ωB97M-V/SMD//B3LYP-D4 gives the aqueous cleavage of the Si-O bond of SiF-O at a corner of the cage Si4O6, whose other corners bear H (a cluster model of SiO2) by HF2⁻ (3 further explicit waters, etchant at 1 mol/L, associative path) (remark: this method missed its lab check; in ωB97M-V/SMD it lies below a neighboring minimum, so is no barrier from that side) a Gibbs energy of the third transition state relative to the separated reactants (Si-O breaks and H transfer, 25 °C) of -42.7 kJ/mol. PBE0-D3(BJ)/SMD//B3LYP-D4 predicts that the aqueous etch step in which OH⁻ breaks the Si-N bond of SiF₂-NH in silicon nitride modeled as the ring cluster SiF₂NH(SiH₂NH)₂ (3 further explicit waters, etchant at 1 mol/L, associative path) (remark: this method missed its lab check; in ωB97M-V/SMD it lies below a neighboring minimum, so is no barrier from that side) has a Gibbs energy of the third transition state relative to the separated reactants (Si-N breaks and H transfer, 25 °C) of 6.4 kJ/mol. ωB97M-V/C-PCM//B3LYP-D4 gives the aqueous cleavage of the B-N bond of B(OH)2-NHBH2 (a cluster model of boron nitride) by HF (3 further explicit waters, etchant at 1 mol/L, associative path) (remark: this method missed its lab check; in ωB97M-V/SMD it lies below a neighboring minimum, so is no barrier from that side) a Gibbs energy of the third transition state relative to the separated reactants (B-N breaks, 25 °C) of 40.0 kJ/mol. r2SCAN-D4/SMD//B3LYP-D4 gives the Si-N cleavage reaction in silicon nitride wet etching by aqueous HF₂⁻ (model cluster Si(OH)F₂-NHSiH₃) (3 further explicit waters, etchant at 1 mol/L, associative path) (remark: this method missed its lab check; no saddle was found, so a constrained structure stands in for it; in ωB97M-V/SMD it lies below a neighboring minimum, so is no barrier from that side) a Gibbs energy of the third transition state relative to the separated reactants (Si-N breaks, 25 °C) of -17.3 kJ/mol. ωB97M-V/C-PCM//B3LYP-D4 predicts that Sn–O bond cleavage in Sn(OH)₃-OSn(OH)₂CH₃ (tin-oxo photoresist cluster model) by HF in aqueous solution (3 further explicit waters, etchant at 1 mol/L, a path on which the metal first binds the new group) (remark: this method missed its lab check; in ωB97M-V/SMD it lies below a neighboring minimum, so is no barrier from that side; includes the metal's uptake of water; the metal may hold too few waters; forms with a further bridge, which can be much lower, were left out) has a Gibbs energy of the third transition state relative to the separated reactants (Sn-O breaks, 25 °C) of -47.0 kJ/mol. r2SCAN-D4/SMD//B3LYP-D4 predicts that H₃PO₄-induced splitting of SiF₃-OSi(OH)₃ (SiO₂ model cluster) at its Si–O bond with H₃O⁺ as co-reactant under aqueous conditions (3 further explicit waters, etchant at 1 mol/L, its parts already together, associative path) (remark: this method missed its lab check; in ωB97M-V/SMD it lies below a neighboring minimum, so is no barrier from that side; a structure keeps a stray imaginary mode; the vibrations don't confirm a saddle) has a Gibbs energy of the third transition state relative to the separated reactants (H transfer, 25 °C) of 27.4 kJ/mol. ωB97M-V/C-PCM//B3LYP-D4 predicts that the hydrolysis of the Si–O bond in SiH₂(OSiH₃)–OSiH₃ (hydrogen silsesquioxane cluster model) in water (3 further explicit waters, in pure water, associative path) (remark: this method missed its lab check; in ωB97M-V/SMD it lies below a neighboring minimum, so is no barrier from that side) has a Gibbs energy of the third transition state relative to the separated reactants (Si-O breaks and H transfer, 25 °C) of 76.3 kJ/mol. r2SCAN-D4/SMD//B3LYP-D4 gives HBr attack on a Ga(OH)₂(H₂O)-AsH₂ cluster representing GaAs with Ga–As bond rupture in aqueous medium (3 further explicit waters, etchant at 1 mol/L, its parts already together, a path on which the metal first binds the new group) (remark: this method missed its lab check; in ωB97M-V/SMD it lies below a neighboring minimum, so is no barrier from that side; includes the metal's uptake of water; the metal may hold too few waters) a Gibbs energy of the third transition state relative to the separated reactants (Ga-As breaks, 25 °C) of -10.8 kJ/mol. DLPNO-CCSD(T)/CBS//B3LYP-D4 plus ωB97M-V/SMD solvation gives Si-Si bond cleavage in SiH(SiH₃)(OH)-SiH₃ (a cluster model of silicon) by F⁻ in aqueous solution (3 further explicit waters, etchant at 1 mol/L, associative path) (remark: this method missed its lab check; in ωB97M-V/SMD it lies below a neighboring minimum, so is no barrier from that side) a Gibbs energy of the third transition state relative to the separated reactants (H transfer, 25 °C) of 54.2 kJ/mol. ωB97M-V/SMD//B3LYP-D4 gives the cleavage of the Si-Si bond in the Si model cluster SiH₂(SiH₃)-SiH₃ by HO₂⁻ in aqueous solution with retention of the anion's O-O bond (3 further explicit waters, etchant at 1 mol/L, associative path) (remark: this method missed its lab check; in ωB97M-V/SMD it lies below a neighboring minimum, so is no barrier from that side) a Gibbs energy of the third transition state relative to the separated reactants (H transfer, 25 °C) of 51.3 kJ/mol. ωB97M-V/SMD//B3LYP-D4 gives HF₂⁻-mediated Si–Si scission of Si(GeH₃)₂(OH)-SiH₃ (a cluster representing SiGe) in aqueous medium (3 further explicit waters, etchant at 1 mol/L, associative path) (remark: this method missed its lab check; the vibrations don't confirm a saddle) a Gibbs energy of the third transition state relative to the separated reactants (H transfer, 25 °C) of 67.7 kJ/mol. LC-ωPBE-D3(BJ)/SMD//B3LYP-D4 gives the aqueous cleavage of the Si-H bond of SiH2(SiH3)-H (a cluster model of silicon) by OH⁻ (3 further explicit waters, etchant at 1 mol/L, associative path) (remark: this method missed its lab check; in ωB97M-V/SMD it lies below a neighboring minimum, so is no barrier from that side) a Gibbs energy of the third transition state relative to the separated reactants (H transfer, 25 °C) of 57.9 kJ/mol. DLPNO-CCSD(T)/CBS//B3LYP-D4 plus ωB97M-V/SMD solvation predicts that the Si-N cleavage reaction in silicon nitride wet etching by aqueous OH⁻ (model cluster Si(OH)₃-NH₂) (1 further explicit water, etchant at 1 mol/L, associative path) (remark: this method missed its lab check; in ωB97M-V/SMD it lies below a neighboring minimum, so is no barrier from that side; with so few waters the separated reactants lie too high, so the etchant seems too reactive) has a Gibbs energy of the third transition state relative to the separated reactants (H transfer, 25 °C) of -6.9 kJ/mol and a Gibbs energy of the fourth transition state relative to the separated reactants (Si-N breaks, 25 °C) of -10.2 kJ/mol. ωB97M-V/C-PCM//B3LYP-D4 predicts that the aqueous cleavage of the Si-H bond of SiH(SiH3)2-H (a cluster model of silicon) by OH⁻ (3 further explicit waters, etchant at 1 mol/L, associative path) (remark: this method missed its lab check; in ωB97M-V/SMD it lies below a neighboring minimum, so is no barrier from that side) has a Gibbs energy of the third transition state relative to the separated reactants (H transfer, 25 °C) of 55.7 kJ/mol. PBE0-D3(BJ)/SMD//B3LYP-D4 predicts that HF₂⁻ attack on a Si(OH)₃-GeH₃ cluster representing SiGe with Si–Ge bond rupture in aqueous medium (3 further explicit waters, etchant at 1 mol/L, associative path) (remark: this method missed its lab check; in ωB97M-V/SMD it lies below a neighboring minimum, so is no barrier from that side) has a Gibbs energy of the third transition state relative to the separated reactants (H transfer, 25 °C) of 12.8 kJ/mol. PBE0-D3(BJ)/SMD//B3LYP-D4 predicts that the aqueous-phase reaction SiH₃-SiH₃ + HF₂⁻ (Si–Si cleavage, Si cluster model) (3 further explicit waters, etchant at 1 mol/L, associative path) (remark: this method missed its lab check; in ωB97M-V/SMD it lies below a neighboring minimum, so is no barrier from that side) has a Gibbs energy of the third transition state relative to the separated reactants (Si-F forms and H transfer, 25 °C) of 96.5 kJ/mol and a Gibbs energy of the fourth transition state relative to the separated reactants (2 H transfers, 25 °C) of 88.0 kJ/mol. DLPNO-CCSD(T)/CBS//B3LYP-D4 plus ωB97M-V/SMD solvation gives Si-O scission by HF with H₃O⁺ (aqueous, HSQ cluster model SiH(OH)₂-OSiH₃) (3 further explicit waters, etchant at 1 mol/L, its parts already together, associative path) (remark: this method missed its lab check; in ωB97M-V/SMD it lies below a neighboring minimum, so is no barrier from that side) a Gibbs energy of the third transition state relative to the separated reactants (Si-O breaks, 25 °C) of 33.0 kJ/mol. ωB97M-V/SMD//B3LYP-D4 predicts that the aqueous cleavage of the Si-O bond of Si(OH)2-O in the ring Si(OH)2O(SiH2O)2 (a cluster model of strained SiO2) by HF with H3O⁺ (3 further explicit waters, etchant at 1 mol/L, its parts already together, associative path) (remark: this method missed its lab check; in ωB97M-V/SMD it lies below a neighboring minimum, so is no barrier from that side) has a Gibbs energy of the third transition state relative to the separated reactants (Si-O breaks, 25 °C) of 38.2 kJ/mol. LC-ωPBE-D3(BJ)/SMD//B3LYP-D4 gives HF-induced splitting of Si(OH)₃-NHBH₂ (SiBN model cluster) at its Si–N bond with H₃O⁺ as co-reactant under aqueous conditions (3 further explicit waters, etchant at 1 mol/L, its parts already together, associative path) (remark: this method missed its lab check; in ωB97M-V/SMD it lies below a neighboring minimum, so is no barrier from that side) a Gibbs energy of the third transition state relative to the separated reactants (H transfer, 25 °C) of 52.3 kJ/mol and a Gibbs energy of the fourth transition state relative to the separated reactants (Si-N breaks, 25 °C) of 21.8 kJ/mol. DLPNO-CCSD(T)/CBS//B3LYP-D4 plus ωB97M-V/SMD solvation predicts that the cleavage of the Si-N bond in Si(OH)₃-N(SiH₃)₂ (a Si3N4 model cluster) by aqueous F⁻ (3 further explicit waters, etchant at 1 mol/L, associative path) (remark: this method missed its lab check; in ωB97M-V/SMD it lies below a neighboring minimum, so is no barrier from that side) has a Gibbs energy of the third transition state relative to the separated reactants (Si-N breaks and H transfer, 25 °C) of 81.5 kJ/mol. DLPNO-CCSD(T)/CBS//B3LYP-D4 plus ωB97M-V/SMD solvation predicts that hydrolytic Si–N scission by the acid H₃O⁺(aq) in a Si(NH₂)₂F-NHSiH₃ cluster representing silicon nitride (3 further explicit waters, etchant at 1 mol/L, associative path) (remark: this method missed its lab check; in ωB97M-V/SMD it lies below a neighboring minimum, so is no barrier from that side) has a Gibbs energy of the third transition state relative to the separated reactants (2 H transfers, 25 °C) of -12.9 kJ/mol. r2SCAN-D4/SMD//B3LYP-D4 predicts that the aqueous cleavage of the Si-H bond of SiH(SiH3)2-H (a cluster model of silicon) by OH⁻ with N(CH3)4⁺ (3 further explicit waters, etchant at 1 mol/L, its parts already together, associative path) (remark: this method missed its lab check; in ωB97M-V/SMD it lies below a neighboring minimum, so is no barrier from that side) has a Gibbs energy of the third transition state relative to the separated reactants (H transfer, 25 °C) of 41.3 kJ/mol. r2SCAN-D4/SMD//B3LYP-D4 predicts that the Ga–P bond-breaking step in the wet etching of GaP (modeled by the Ga(OH)₂(H₂O)-PH₂ cluster) by CH3COOH(aq) (3 further explicit waters, etchant at 1 mol/L, a path on which the metal first binds the new group) (remark: this method missed its lab check; in ωB97M-V/SMD it lies below a neighboring minimum, so is no barrier from that side; includes the metal's uptake of water; the metal may hold too few waters) has a Gibbs energy of the third transition state relative to the separated reactants (Ga-P breaks, 25 °C) of -11.2 kJ/mol. ωB97M-V/C-PCM//B3LYP-D4 predicts that the Ge–Si bond oxidation reaction between GeH₂(SiH₃)-SiH₃ (cluster representation of SiGe) and the aqueous H₂O₂/NH₃ system (3 further explicit waters, etchant at 1 mol/L, its parts already together, multistep oxidation) (remark: this method missed its lab check; the vibrations don't confirm a saddle) has a Gibbs energy of the third transition state relative to the separated reactants (Ge-O forms, O-O breaks and 2 H transfers, 25 °C) of 85.1 kJ/mol. LC-ωPBE-D3(BJ)/SMD//B3LYP-D4 predicts that the aqueous cleavage of the Si-N bond of Si(OH)2-NH in the ring Si(OH)2NH(SiH2NH)2 (a cluster model of silicon nitride) by F⁻ (3 further explicit waters, etchant at 1 mol/L, associative path) (remark: this method missed its lab check; in ωB97M-V/SMD it lies below a neighboring minimum, so is no barrier from that side) has a Gibbs energy of the third transition state relative to the separated reactants (Si-N breaks and H transfer, 25 °C) of 68.3 kJ/mol. ωB97M-V/C-PCM//B3LYP-D4 predicts that the aqueous cleavage of the Hf-O bond of Hf(OH)3-OHf(OH)3 (a cluster model of HfO2) by oxalic acid (3 further explicit waters, etchant at 1 mol/L, a path on which the metal first binds the new group) (remark: this method missed its lab check; no saddle was found, so a constrained structure stands in for it; includes the metal's uptake of water; the metal may hold too few waters; forms with a further bridge, which can be much lower, were left out) has a Gibbs energy of the third transition state relative to the separated reactants (Hf-O breaks, 25 °C) of -96.4 kJ/mol. ωB97M-V/C-PCM//B3LYP-D4 gives the H₃PO₄-aided Si-O hydrolysis step in aqueous etching of Sn silicate (cluster model Si(OH)₃-OSn(OH)₃) (3 further explicit waters, etchant at 1 mol/L, associative path) (remark: this method missed its lab check; in ωB97M-V/SMD it lies below a neighboring minimum, so is no barrier from that side; includes the metal's uptake of water; the metal may hold too few waters; forms with a further bridge, which can be much lower, were left out) a Gibbs energy of the third transition state relative to the separated reactants (H transfer, 25 °C) of 23.0 kJ/mol. ωB97M-V/C-PCM//B3LYP-D4 gives the Si-N cleavage reaction in silicon nitride wet etching by aqueous NH₂O⁻ (model cluster Si(NH₂)₃-NHSiH₃) (3 further explicit waters, etchant at 1 mol/L, associative path) (remark: this method missed its lab check; in ωB97M-V/SMD it lies below a neighboring minimum, so is no barrier from that side) a Gibbs energy of the third transition state relative to the separated reactants (Si-N breaks, 25 °C) of 50.6 kJ/mol. ωB97M-V/SMD//B3LYP-D4 predicts that Ga–P bond oxidation in Ga(OH)₂(H₂O)-PH₂ (GaP cluster model) by aqueous Cl₂ (3 further explicit waters, etchant at 1 mol/L, multistep oxidation) (remark: this method missed its lab check; in ωB97M-V/SMD it lies below a neighboring minimum, so is no barrier from that side; the vibrations don't confirm a saddle; includes the metal's uptake of water; the metal may hold too few waters) has a Gibbs energy of the third transition state relative to the separated reactants (Ga-Cl forms and P-Cl breaks, 25 °C) of -223.0 kJ/mol. ωB97M-V/SMD//B3LYP-D4 gives Si-O bond breaking by H2O, with assistance from HF, in the water-solvated Si(OSiH₃)(OH)₂-OSiH₃ cluster model of SiO₂ (3 further explicit waters, etchant at 1 mol/L, associative path) (remark: this method missed its lab check; in ωB97M-V/SMD it lies below a neighboring minimum, so is no barrier from that side) a Gibbs energy of the third transition state relative to the separated reactants (Si-O breaks, 25 °C) of 84.3 kJ/mol. PBE0-D3(BJ)/SMD//B3LYP-D4 predicts that H₂F₃⁻ attack on a SiF₃-OSiH₃ cluster representing SiO₂ with Si–O bond rupture in aqueous medium (3 further explicit waters, etchant at 1 mol/L, associative path) (remark: this method missed its lab check; in ωB97M-V/SMD it lies below a neighboring minimum, so is no barrier from that side) has a Gibbs energy of the third transition state relative to the separated reactants (H transfer, 25 °C) of -25.6 kJ/mol. PBE0-D3(BJ)/SMD//B3LYP-D4 predicts that the cleavage of the Si-N bond in SiF₃-NH₂ (a Si3N4 model cluster) by aqueous F⁻ (3 further explicit waters, etchant at 1 mol/L, associative path) (remark: this method missed its lab check; in ωB97M-V/SMD it lies below a neighboring minimum, so is no barrier from that side) has a Gibbs energy of the third transition state relative to the separated reactants (2 H transfers, 25 °C) of 10.0 kJ/mol.